Computed values

Crystal & Space group & Case & Functional & Result \\
\hline
VW$_3$Cr$_4$(110) surface & P4/mmm & t$_{film}$ = 6.3 Å & r2SCAN & vacuum work function 4.93 eV \\
CoRuP$_2$ & P2$_1$/m & neutral antisite phosphorus on the ruthenium sublattice (P$_{Ru}$), supercell of 32 atoms & HSE03 & density of states within about 0.4 eV of the Fermi energy 0.348 states/eV per atom \\